{"formula": "monoclinic CoCuAuAgSn₄", "sg": "Cm, #8", "xc": "PET-OMat-S (machine-learned potential)", "cell volume per atom [Å^3/atom]": 20.7}
{"formula": "rhombohedral B₂AsN", "sg": "R3m, #160", "xc": "r2SCAN+SOC", "cell volume per atom [Å^3/atom]": 9.7}